a-Ge₇Sb₃₈Te₅₅ | DFT (r2SCAN) (remark: a learned potential made the glass) | static dielectric constant 50.848
amorphous 59.1HfO₂·23.8SiO₂·13.5TiO₂·3.6Al₂O₃ | DFT (r2SCAN) (remark: a learned potential made the glass) | static dielectric constant 14.207
amorphous 42.9Al₂O₃·47.1MgO·10SiO₂ | DFT (r2SCAN) (remark: a learned potential made the glass) | static dielectric constant 8.794
amorphous 47.1Al₂O₃·52.9GeO₂ | DFT (r2SCAN) (remark: a learned potential made the glass) | static dielectric constant 8.849
a-Hf₀.₅₇Al₀.₄₃O₁.₃₄₃N₀.₂₉₅ | DFT (r2SCAN) (remark: a learned potential made the glass) | static dielectric constant 15.863
amorphous 76.5SiO₂·12.3Na₂O·11.1Li₂O | DFT (r2SCAN) (remark: a learned potential made the glass) | static dielectric constant 5.245
amorphous 39Ta₂O₅·41.2TiO₂·8.1Nb₂O₅·11.8SiO₂ | DFT (r2SCAN) (remark: a learned potential made the glass) | static dielectric constant 19.640
amorphous 58.6SiO₂·36.6MgO·4.7K₂O | DFT (r2SCAN) (remark: a learned potential made the glass) | static dielectric constant 6.417